PtPd2Ni3Si3 (Amm2) | r²SCAN+rVV10 | D(E) averaged from about 0.2 eV below to about 0.2 eV above EF 0.239 states/eV per atom
CsLaTi2S6 (P-6m2), at 3 GPa | PBEsol | D(E) averaged from about 0.2 eV below to about 0.2 eV above EF 0.287 states/eV per atom
Li3Mn2Zn3 (P4mm) | PBEsol | D(E) averaged from about 0.2 eV below to about 0.2 eV above EF 0.655 states/eV per atom | spin polarisation near the Fermi level -44.05 % | maximum local spin moment 3.582 μB
CaHfAg2Sn4 (P4/mmm) | RPBE | D(E) averaged from about 0.2 eV below to about 0.2 eV above EF 0.413 states/eV per atom
LiPdAl2 (Fm-3m) | PBEsol | D(E) averaged from about 0.2 eV below to about 0.2 eV above EF 0.222 states/eV per atom | ⟨vF⟩ 10.75 10⁵ m/s
Ir4Cd (R-3m), +1.5% biaxial strain in the (0001) plane | vdW-DF | D(E) averaged from about 0.2 eV below to about 0.2 eV above EF 1.028 states/eV per atom | ΔE vs. the undeformed cell 11.09 meV per atom | mean in-plane normal stress in the tension-positive convention 6.601 GPa
InAuAgPd (P3m1, no. 156), at the lattice parameters of PdAgCuIn | PBE | D(E) averaged from about 0.2 eV below to about 0.2 eV above EF 0.329 states/eV per atom | ⟨vF⟩ 8.823 10⁵ m/s
WNbS₄ (P-6m2, no. 187) | optB86b-vdW | D(E) averaged from about 0.2 eV below to about 0.2 eV above EF 0.431 states/eV per atom